rev-vdW-DF2 run on CNH2/Mo(110) (remark: this method missed its lab check) finished: formation energy (gas-phase references: CH4, NH3, H2) = 0.42 eV
HSE06 hybrid DFT run on an O vacancy holding two H in amorphous InGaZnO4 (cooled at 3 K/ps), mean over sites, Fermi level at the conduction band minimum, against ½O2 and ½H2 (remark: a learned potential made the glass; not checked against measurements) finished: formation energy in charge state +2 = 2.87 eV, formation energy in charge state 0 = 3.91 eV